Within ωB97M-V/C-PCM//B3LYP-D4, the aqueous cleavage of the Si-Si bond of SiH3-SiH3 (a cluster model of silicon) by F⁻ (4 further explicit waters, etchant at 1 mol/L, associative path) (remark: this method missed its lab check) is found to have a Gibbs energy of the product complex relative to the separated reactants (25 °C) of -45.4 kJ/mol. the aqueous cleavage of the Si-N bond of Si(NH2)2-NH in the ring Si(NH2)2NH(SiH2NH)3 (a cluster model of silicon nitride) by H3PO4 (3 further explicit waters, etchant at 1 mol/L, associative path) was studied in ωB97M-V/SMD//B3LYP-D4 (remark: this method missed its lab check), where its Gibbs energy of the product complex relative to the separated reactants (25 °C) equals -92.6 kJ/mol. the aqueous cleavage of the Si-O bond of SiF-O at a corner of the cube Si8O12, whose other corners bear H (a cluster model of SiO2) by HF (3 extra explicit H2O, [etchant] = 1 M, associative pathway) was studied in r2SCAN-D4/SMD//B3LYP-D4 (remark: this method missed its lab check), where its Gibbs energy of the product complex relative to the separated reactants (25 °C) equals 22.4 kJ/mol. Within LC-ωPBE-D3(BJ)/SMD//B3LYP-D4, Si-Si bond cleavage in Si(SiH₃)₂(OH)-SiH₃ (a cluster model of silicon) by OH⁻ in aqueous solution (2 extra explicit H2O, [etchant] = 1 M, associative pathway) (remark: this method missed its lab check) is found to have a Gibbs energy of the product complex relative to the separated reactants (25 °C) of -91.9 kJ/mol. Within LC-ωPBE-D3(BJ)/SMD//B3LYP-D4, the aqueous cleavage of the Ge-O bond of Ge(OH)-OGeOH (a cluster model of GeO) by HF (3 further explicit waters, etchant at 1 mol/L, associative path) (remark: this method missed its lab check) is found to have a Gibbs energy of the product complex relative to the separated reactants (25 °C) of -25.1 kJ/mol. the aqueous cleavage of the Si-O bond of Si(OSi(OH)3)2F-OSi(OH)3 (a cluster model of SiO2) by water (helped by H3PO4) (3 further explicit waters, etchant at 1 mol/L, associative path) was studied in ωB97M-V/SMD//B3LYP-D4 (remark: this method missed its lab check), where its Gibbs energy of the product complex relative to the separated reactants (25 °C) equals 33.1 kJ/mol. Within LC-ωPBE-D3(BJ)/SMD//B3LYP-D4, the aqueous cleavage of the Si-O bond of Si(CH3)(OH)2-OSi(OH)3 (a cluster model of a low-k organosilicate) by H3PO4 with H3O⁺ (3 further explicit waters, etchant at 1 mol/L, its parts already together, associative path) (remark: this method missed its lab check) is found to have a Gibbs energy of the product complex relative to the separated reactants (25 °C) of 30.7 kJ/mol. Within ωB97M-V/SMD//B3LYP-D4, the oxidation of the Ge–H bond in the Ge cluster model GeH(GeH₃)₂-H by Br₂ in aqueous solution (3 additional explicit water molecules, 1 M etchant, single-step oxidation) (remark: this method missed its lab check) is found to have a Gibbs energy of the product complex relative to the separated reactants (25 °C) of -203.4 kJ/mol. Si–C bond breaking by HF molecules in aqueous solution for SiF₃–CH₂NH₂, a cluster model of an unexposed or plasma-treated low-k dielectric film (3 extra explicit H2O, [etchant] = 1 M, associative pathway) was studied in DLPNO-CCSD(T)/CBS//B3LYP-D4 plus ωB97M-V/SMD solvation (remark: this method missed its lab check), where its Gibbs energy of the product complex relative to the separated reactants (25 °C) equals -177.8 kJ/mol. NH₄⁺-assisted In–O cleavage by aqueous HF₂⁻ in the In(OH)₂(H₂O)-OIn(OH)₂(H₂O) model of In₂O₃ (microsolvated by 3 additional H2O, c(preassociated etchant) = 1 mol/L, entering ligand first adds to the metal center) was studied in LC-ωPBE-D3(BJ)/SMD//B3LYP-D4 (remark: this method missed its lab check; includes the metal's uptake of water; the metal may hold too few waters; forms with a further bridge, which can be much lower, were left out), where its Gibbs energy of the product complex relative to the separated reactants (25 °C) equals -55.1 kJ/mol. reaction of aqueous HF₂⁻ with the B(NH₂)₂–NHB(NH₂)₂ cluster (BN model) breaking the B–N bond (3 extra explicit H2O, [etchant] = 1 M, associative pathway) was studied in LC-ωPBE-D3(BJ)/SMD//B3LYP-D4 (remark: this method missed its lab check), where its Gibbs energy of the product complex relative to the separated reactants (25 °C) equals -10.0 kJ/mol. HF-mediated Ge–Si bond scission in the SiGe model cluster GeHF₂-SiH₃ in water (3 extra explicit H2O, [etchant] = 1 M, direct route, no adduct) was studied in PBE0-D3(BJ)/SMD//B3LYP-D4 (remark: this method missed its lab check), where its Gibbs energy of the product complex relative to the separated reactants (25 °C) equals 18.3 kJ/mol. the aqueous cleavage of the Si-F bond of Si(OH)3-F by water (helped by F⁻) (3 extra explicit H2O, [etchant] = 1 M, associative pathway) was studied in ωB97M-V/SMD//B3LYP-D4 (remark: this method missed its lab check), where its Gibbs energy of the product complex relative to the separated reactants (25 °C) equals 6.8 kJ/mol. Si–Ge bond cleavage in Si(OH)₂F-GeH₃ (a cluster model of SiGe) by F⁻ in aqueous solution (3 extra explicit H2O, [etchant] = 1 M, associative pathway) was studied in PBE0-D3(BJ)/SMD//B3LYP-D4 (remark: this method missed its lab check), where its Gibbs energy of the product complex relative to the separated reactants (25 °C) equals -75.3 kJ/mol. Within ωB97M-V/SMD//B3LYP-D4, the aqueous cleavage of the Sn-N bond of SnF3-NHSn(OH)3 (a cluster model of the oxidised surface of a nitride of Sn) by HF2⁻ (3 further explicit waters, etchant at 1 mol/L, a path on which the metal first binds the new group) (remark: this method missed its lab check; includes the metal's uptake of water; the metal may hold too few waters; forms with a further bridge, which can be much lower, were left out) is found to have a Gibbs energy of the product complex relative to the separated reactants (25 °C) of -254.1 kJ/mol. OH⁻ attack on a SiF₃-N(CH₃)SiH₃ cluster representing SiCN with Si–N bond rupture in aqueous medium (3 extra explicit H2O, [etchant] = 1 M, associative pathway) was studied in LC-ωPBE-D3(BJ)/SMD//B3LYP-D4 (remark: this method missed its lab check), where its Gibbs energy of the product complex relative to the separated reactants (25 °C) equals -95.0 kJ/mol. the aqueous oxidation of the Si-Ge bond of Si(GeH3)(SiH3)(OH)-GeH3 (a cluster model of SiGe) by peracetic acid (3 further explicit waters, etchant at 1 mol/L, multistep oxidation) was studied in LC-ωPBE-D3(BJ)/SMD//B3LYP-D4 (remark: this method missed its lab check; a structure keeps a stray imaginary mode), where its Gibbs energy of the product complex relative to the separated reactants (25 °C) equals -429.0 kJ/mol. the aqueous cleavage of the Al-N bond of Al(OH)2(H2O)-NHAl(OH)2(H2O) (a cluster model of AlN) by HF2⁻ (3 further explicit waters, etchant at 1 mol/L, a path on which the metal first binds the new group) was studied in ωB97M-V/C-PCM//B3LYP-D4 (remark: this method missed its lab check; includes the metal's uptake of water; the metal may hold too few waters; forms with a further bridge, which can be much lower, were left out), where its Gibbs energy of the product complex relative to the separated reactants (25 °C) equals -126.3 kJ/mol. Within PBE0-D3(BJ)/SMD//B3LYP-D4, acid hydrolysis of the Si–N bond in the SiCN cluster model SiF₃-NHSi(CH₃)₃ by aqueous H₃O⁺ (3 extra explicit H2O, [etchant] = 1 M, associative pathway) (remark: this method missed its lab check; probably too high, as the hydronium must stay beside the bond) is found to have a Gibbs energy of the product complex relative to the separated reactants (25 °C) of -40.7 kJ/mol. Within LC-ωPBE-D3(BJ)/SMD//B3LYP-D4, Si-Si bond cleavage in Si(SiH₃)(OH)₂-SiH₃ (a cluster model of silicon) by HF₂⁻ in aqueous solution (6 extra explicit H2O, [etchant] = 1 M, associative pathway) (remark: this method missed its lab check) is found to have a Gibbs energy of the product complex relative to the separated reactants (25 °C) of -94.9 kJ/mol. the aqueous cleavage of the Si-O bond of SiF3-OTi(OH)3 (a cluster model of a silicate of Ti) by HF with H3O⁺ (3 further explicit waters, etchant at 1 mol/L, its parts already together, associative path) was studied in ωB97M-V/C-PCM//B3LYP-D4 (remark: this method missed its lab check; includes the metal's uptake of water; the metal may hold too few waters; forms with a further bridge, which can be much lower, were left out), where its Gibbs energy of the product complex relative to the separated reactants (25 °C) equals -21.4 kJ/mol. Within ωB97M-V/SMD//B3LYP-D4, Si-Si scission of SiH₂(NH₂)-SiH₃ by HF, aqueous phase, Si-rich SiN_x cluster model (3 extra explicit H2O, [etchant] = 1 M, associative pathway) (remark: this method missed its lab check) is found to have a Gibbs energy of the product complex relative to the separated reactants (25 °C) of -147.9 kJ/mol. Within ωB97M-V/SMD//B3LYP-D4, the aqueous reaction of water with the SiCN model cluster SiF₃-N(CH₃)₂ that breaks the Si–N bond (pure water, 3 explicit water molecules added, via the associative pathway) (remark: this method missed its lab check) is found to have a Gibbs energy of the product complex relative to the separated reactants (25 °C) of -101.9 kJ/mol. Within PBE0-D3(BJ)/SMD//B3LYP-D4, HF₂⁻ attack on a Si(GeH₃)(OH)₂-GeH₃ cluster representing SiGe with Si–Ge bond rupture in aqueous medium (etchant 1 mol dm⁻³, 1 additional explicit solvent water, associative mechanism) (remark: this method missed its lab check; with so few waters the separated reactants lie too high, so the etchant seems too reactive) is found to have a Gibbs energy of the product complex relative to the separated reactants (25 °C) of -69.9 kJ/mol. Within DLPNO-CCSD(T)/CBS//B3LYP-D4 plus ωB97M-V/SMD solvation, the aqueous cleavage of the Si-Si bond of SiH(SiH3)2-SiH3 (a cluster model of silicon) by OH⁻ (3 further explicit waters, etchant at 1 mol/L, associative path) (remark: this method missed its lab check) is found to have a Gibbs energy of the product complex relative to the separated reactants (25 °C) of -46.7 kJ/mol. Within ωB97M-V/C-PCM//B3LYP-D4, the aqueous cleavage of the Al-O bond of Al(OH)F(H2O)-OAl(OH)2(H2O) (a cluster model of Al2O3) by acid hydrolysis with H3O⁺ (3 further explicit waters, etchant at 1 mol/L, hydrolysis) (remark: this method missed its lab check; includes the metal's uptake of water; the metal may hold too few waters; forms with a further bridge, which can be much lower, were left out) is found to have a Gibbs energy of the product complex relative to the separated reactants (25 °C) of -54.7 kJ/mol. Within ωB97M-V/C-PCM//B3LYP-D4, the aqueous cleavage of the Si-Ge bond of Si(GeH3)(OH)2-GeH3 (a cluster model of SiGe) by OH⁻ (1 further explicit water, etchant at 1 mol/L, associative path) (remark: this method missed its lab check; with so few waters the separated reactants lie too high, so the etchant seems too reactive) is found to have a Gibbs energy of the product complex relative to the separated reactants (25 °C) of -129.0 kJ/mol. Within ωB97M-V/C-PCM//B3LYP-D4, the aqueous cleavage of the Si-N bond of Si(OPO(OH)2)(OH)2-NHSiH3 (a cluster model of nitride in phosphoric acid) by two HF (3 further explicit waters, etchant at 1 mol/L, its parts already together, associative path) (remark: this method missed its lab check) is found to have a Gibbs energy of the product complex relative to the separated reactants (25 °C) of -88.3 kJ/mol. Within PBE0-D3(BJ)/SMD//B3LYP-D4, aqueous-phase Al–F scission of AlF₂(H₂O)₃-F by HF (3 added explicit waters, c(etchant) = 1 mol/L, via initial addition of the new group to the metal) (remark: this method missed its lab check) is found to have a Gibbs energy of the product complex relative to the separated reactants (25 °C) of -9.3 kJ/mol. Si(NHSiH₃)₂(NH₂)-NHSiH₃ + HO₂⁻ (O-O intact) in aqueous solution, Si-N bond cleavage (silicon nitride cluster model) (3 extra explicit H2O, [etchant] = 1 M, associative pathway) was studied in PBE0-D3(BJ)/SMD//B3LYP-D4 (remark: this method missed its lab check), where its Gibbs energy of the product complex relative to the separated reactants (25 °C) equals -20.6 kJ/mol. Within PBE0-D3(BJ)/SMD//B3LYP-D4, the aqueous HF + H₃PO₄ etch step that breaks the Si-O bond of the SiO₂ model cluster Si(OSiH₃)₃-OSiH₃ (3 extra explicit H2O, [preassociated etchant] = 1 M, associative mechanism) (remark: this method missed its lab check) is found to have a Gibbs energy of the product complex relative to the separated reactants (25 °C) of 29.2 kJ/mol. H₂SO₄-mediated Ga–As bond scission in the GaAs model cluster Ga(OH)₂(H₂O)-AsH₂ in water (microsolvated by 3 additional H2O, c(preassociated etchant) = 1 mol/L, entering ligand first adds to the metal center) was studied in LC-ωPBE-D3(BJ)/SMD//B3LYP-D4 (remark: this method missed its lab check; includes the metal's uptake of water; the metal may hold too few waters), where its Gibbs energy of the product complex relative to the separated reactants (25 °C) equals -48.0 kJ/mol.